Computed values

crystal & case & method & remark & quadrupole coupling C_Q of ⁷¹Ga [MHz] \\
\hline
amorphous InGaZnO4 (cooled at 3 K/ps) & Ga atom (bonded to 4 O at 1.82 to 1.87 Å), defect-free, quenched sample 8 & LAK on r2SCAN geometries & such values missed their lab check; a learned potential made the glass; the sign means little, as η is near 1 & -13.6 \\